Simulation summary

[PBEsol] Cd1 Hg2 S4 Zn1 (Pm), 1 + 1 superlattice: mean atomic volume = 23.6 A^3/atom
[PBE] BaCaZrNbO6 (Cm), 1 + 1 superlattice: mean atomic volume = 14.2 A^3/atom
[PET-OMat-S (machine-learned potential)] Ni1 Ru1 Si2 (Pmn21): mean atomic volume = 13.0 A^3/atom
[PBEsol] Al1 Ga1 Nb6 (P-4m2), 2 + 2 superlattice: mean atomic volume = 16.8 A^3/atom
[PBE] Al2NP (P3m1): mean atomic volume = 15.2 A^3/atom
[PET-OMat-S (machine-learned potential)] Cl6 Cs1 Rb1 Sn1 (F-43m), 1 + 1 superlattice: mean atomic volume = 33.2 A^3/atom
[PET-OMat-S (machine-learned potential)] Eu1 Sr1 Tl4 (P-6m2), 1 + 1 superlattice: mean atomic volume = 32.0 A^3/atom
[WC] Ba2Bi (I4/mmm): mean atomic volume = 42.5 A^3/atom
[PBEsol+D3(BJ)] H2 Na1 O2 Rb1 (Pm): mean atomic volume = 14.6 A^3/atom
[LDA] Ag1 Cu1 Ga2 O4 (P3m1), 1 + 1 superlattice: mean atomic volume = 12.1 A^3/atom
[PET-OMat-S (machine-learned potential)] Al2 As1 In2 P2 Sb1 (Pmm2), 1 + 1 superlattice: mean atomic volume = 26.3 A^3/atom
[PBE] SrPt2 (Fd-3m): mean atomic volume = 20.4 A^3/atom